Simulation summary

| formula | symmetry | functional | energy of mixing from Hg2Zn4SSe5 and Hg2Mg4SSe5 in the Cm structure [meV/atom] |
|---|---|---|---|
| Hg2Mg2Zn2SSe5 | Cm | DFT-HSE06 | 4.122 |